Simulation summary

With DFT (r2SCAN), we obtain for Sr2Pd3CdBi4 (P-4m2) a mean atomic volume of 26.6 A^3/atom.

With HSE12s, we obtain for calcium silver germanide (CaAg₆Ge₂) (P4/mmm, no. 123) (under biaxial strain of -1% in the (001) plane) a mean atomic volume of 19.4 A^3/atom.

With DFT (PBEsol), we obtain for Lu₄Pd₅In intermetallic (P4/mmm, no. 123) (lattice fixed to that of Sc₄Pd₅In) an electronic density of states near the Fermi level (within about 0.2 eV) of 0.537 states/eV per atom, a Hill-averaged shear modulus GH of 57.26 GPa, an E_VRH of 154.7 GPa, an elastic stiffness coefficient c11 of 227.2 GPa, an elastic stiffness coefficient c12 of 142.1 GPa and an elastic stiffness coefficient c13 of 144.0 GPa.

Calculations on AuAgCu₂In intermetallic (R3m, no. 160) with WC yield a calculated Eg of 0.00 eV.

With DFT (r2SCAN), we obtain for F6 Rb3 Sb1 (R3, no. 146) (under biaxial strain of +1% in the (0001) plane) a mean atomic volume of 20.7 A^3/atom.

Calculations on La5Sb3 (P63/mcm) with DFT (PBEsol) yield a mean atomic volume of 31.6 A^3/atom.

With DFT (PBEsol), we obtain for tantalum niobium cobalt phosphide (TaNb₃Co₄P₄) (Pm, no. 6) an electronic density of states near the Fermi level (within about 0.4 eV) of 0.699 states/eV per atom.

With PBEsol+DMFT, we obtain for CuAgSe3 (C2) a largest paramagnetic-state d-shell local moment at long times of 0.007 Bohr magnetons, a largest instantaneous d-shell magnetic moment of 0.308 Bohr magnetons and a quasiparticle mass enhancement factor m*/mb of 1.000.